With DFT-LDA, we obtain for the (10-10) facet of hexagonal Al3CuIr2Hf3 (P-62m, #189) (film thickness 18.6 Å) a density of states within about 0.2 eV of the Fermi energy of 0.511 states/eV per atom.